Within r²SCAN ΔSCF with a full core hole, H3CO–Si(O)(O)–Si–NH2 dimers is found to have a O 1s shift of 0.37 eV, a Si 2p shift of the left atom of 2.60 eV and a Si 2p shift of the right atom of 0.82 eV.
the oxygen-bridged dimer F-Si(CH$_{2}$)-O-Si-CH$_{3}$ strained by +2% was studied in VASP (PBE, half hole), where its O 1s shift equals -0.90 eV, its Si 2p shift of the left atom equals 1.82 eV and its Si 2p shift of the right atom equals 1.18 eV.
Within r²SCAN ΔSCF with a full core hole, H3CO–Si–Si(NH)–F dimers is found to have a O 1s shift of -0.41 eV and a Si 2p shift of the right atom of 1.26 eV.
F–Si(O)(O)–O–Si–CH3 dimers at +0.5% strain was studied in r²SCAN ΔSCF with a full core hole, where its O 1s shift equals -0.27 eV and its Si 2p shift of the right atom equals 1.16 eV.
the dimer-reconstructed H$_{3}$CO–Si(NH)–O–Si–CN surface (strain: +1.5%) was studied in Quantum ESPRESSO (PBE, equivalent core), where its O 1s shift equals -0.04 eV, its Si 2p shift of the left atom equals 1.72 eV and its Si 2p shift of the right atom equals 1.60 eV.
the HO–Si–CH$_{2}$–Si–OH surface dimer under −1% strain was studied in VASP (PBE, half hole), where its O 1s shift equals -1.13 eV.
the Br–Si–Si–OH surface dimer under +1.5% strain was studied in Quantum ESPRESSO (PBE, equivalent core), where its O 1s shift equals -0.19 eV and its Si 2p shift of the left atom equals 0.49 eV.
Within VASP (PBE, half hole), a surface of H–Si–CH$_{2}$–Si(O)–OH dimers strained by −1% is found to have a O 1s shift of 0.12 eV and a Si 2p shift of the left atom of 0.54 eV.
Within VASP (PBE, half hole), H3CO–Si(O)(O)–Si–CH3 dimers at +0.5% strain is found to have a O 1s shift of 0.65 eV and a Si 2p shift of the left atom of 2.78 eV.
Within VASP (PBE, initial state), F–Si(CH2)–O–Si(O)–CH3 dimers at +2% strain is found to have a O 1s shift of -0.32 eV, a Si 2p shift of the left atom of 0.63 eV and a Si 2p shift of the right atom of 0.43 eV.
the −1%-strained surface terminated by H$_{3}$C–Si–Si(O)(O)–NH$_{2}$ dimers was studied in r²SCAN ΔSCF with a full core hole, where its O 1s shift equals -0.45 eV and its Si 2p shift of the left atom equals 0.52 eV.
Within VASP (PBE, initial state), H3CO–Si–CH2–Si–NH2 dimers at −1% strain is found to have a O 1s shift of 0.23 eV and a Si 2p shift of the right atom of 0.04 eV.
Within VASP (PBE, half hole), a +2% strained surface of H$_{3}$CO–Si–O–Si(CH$_{2}$)–NH$_{2}$ dimers is found to have a O 1s shift of 0.14 eV and a Si 2p shift of the right atom of 1.39 eV.
H3CO–Si(O)(O)–Si–SH dimers at +0.5% strain was studied in VASP (PBE, half hole), where its O 1s shift equals 0.30 eV, its Si 2p shift of the left atom equals 2.65 eV and its Si 2p shift of the right atom equals 0.78 eV.
Within VASP (PBE, initial state), the HO-Si-Si(O)-Cl dimer structure (ε = +0.5%) is found to have a O 1s shift of -0.33 eV and a Si 2p shift of the right atom of 0.74 eV.
Within r²SCAN ΔSCF with a full core hole, H–Si–S–Si(O)–CH3 dimers at +1% strain is found to have a O 1s shift of -1.12 eV, a Si 2p shift of the left atom of 0.80 eV and a Si 2p shift of the right atom of 1.36 eV.